Simulation summary

compound; symmetry; system; functional; result
GaUZn; P63/mmc, hexagonal; -; TM; magnetic moment 0.9 μB per atom
Sn2GeSi; R-3m; -1.2% biaxial strain in the (11-20) plane; PBEsol; volume 27 Å³ per atom
Pd5Re; Cmmm, orthorhombic; (001) biaxial strain, ε = -1.2%; HSE06; "density of states within about 0.2 eV of the Fermi level 0.629 states/eV per atom; energy relative to the unstrained cell 3.942 meV/atom; mean in-plane stress, positive in tension -3.759 GPa"
BrCa4HN2; R-3m, rhombohedral; -; PBEsol; volume 18 Å³ per atom